DFT results

| compound | system | method | remark | result |
|---|---|---|---|---|
| an O vacancy in amorphous InGaZnO4 (cooled at 3 K/ps) | 168-atom sample no. 1 | HISS + transition-state theory with r2SCAN prefactors | a learned potential made the glass; not checked against measurements | Arrhenius activation energy of the defect diffusivity (q = +2, 100–400 °C) 1.51 eV; common logarithm of the pre-exponential diffusion constant D₀ in cm² s⁻¹, charge state +2, 100 to 400 °C -1.3 |
| a-In-Sn-Zn-O (In:Sn:Zn = 3:1:2) containing an H_i defect | model 5 (145 atoms/cell) | HSE06 (relaxed in HSE06) + transition-state theory with r2SCAN prefactors | a learned potential made the glass; the activation energy is too high, to judge by measurements on In-Ga-Zn oxides | Arrhenius activation energy of the defect diffusivity (q = +1, 100–400 °C) 1.10 eV; common logarithm of the pre-exponential diffusion constant D₀ in cm² s⁻¹, charge state +1, 100 to 400 °C -2.8 |
| a-In-Ga-Zn-O (In:Ga:Zn = 4:1:1) containing an H_i defect | model 3 (174 atoms/cell) | HSE06 (relaxed in HSE06) + transition-state theory with r2SCAN prefactors | a learned potential made the glass; the activation energy is too high, to judge by measurements | Arrhenius activation energy of the defect diffusivity (q = +1, 100–400 °C) 1.12 eV; common logarithm of the pre-exponential diffusion constant D₀ in cm² s⁻¹, charge state +1, 100 to 400 °C -2.2 |
| vacant O site in amorphous In–Ga–Zn oxide (In:Ga:Zn = 2:1:1) | model 2 (171 atoms/cell) | HSE06 (relaxed in HSE06) + transition-state theory with r2SCAN prefactors | a learned potential made the glass; not checked against measurements; corrected for the glass's own relaxation | Arrhenius activation energy of the defect diffusivity (q = +2, 100–400 °C) 1.19 eV; common logarithm of the pre-exponential diffusion constant D₀ in cm² s⁻¹, charge state +2, 100 to 400 °C -1.0 |
| interstitial H in amorphous In-Mg-O with an In/Mg atomic ratio of 5/1 | model 4 (145 atoms/cell) | r2SCAN + transition-state theory | a learned potential made the glass; the activation energy is too high, to judge by measurements on In-Ga-Zn oxides | Arrhenius activation energy of the defect diffusivity (q = +1, 100–400 °C) 0.85 eV; common logarithm of the pre-exponential diffusion constant D₀ in cm² s⁻¹, charge state +1, 100 to 400 °C -2.0 |
| interstitial H in amorphous In-Si-O with an In/Si atomic ratio of 14/1 | model 3 (152 atoms/cell) | r2SCAN + transition-state theory | a learned potential made the glass; the activation energy is too high, to judge by measurements on In-Ga-Zn oxides | Arrhenius activation energy of the defect diffusivity (q = +1, 100–400 °C) 1.31 eV; common logarithm of the pre-exponential diffusion constant D₀ in cm² s⁻¹, charge state +1, 100 to 400 °C -1.1 |
| a-In-Si-Zn-O (In:Si:Zn = 3:1:2) containing an H_i defect | mean of the samples | HSE06 (relaxed in HSE06) + transition-state theory with r2SCAN prefactors | a learned potential made the glass; the activation energy is too high, to judge by measurements on In-Ga-Zn oxides | Arrhenius activation energy of the defect diffusivity (q = +1, 100–400 °C) 1.18 eV |
| a-In-Ga-Sn-O (In:Ga:Sn = 4:1:1) containing an H_i defect | model 3 (155 atoms/cell) | HSE06 + transition-state theory with r2SCAN prefactors | a learned potential made the glass; the activation energy is too high, to judge by measurements on In-Ga-Zn oxides; the highest saddle's energy is only estimated | Arrhenius activation energy of the defect diffusivity (q = +1, 100–400 °C) 1.28 eV; common logarithm of the pre-exponential diffusion constant D₀ in cm² s⁻¹, charge state +1, 100 to 400 °C -1.5 |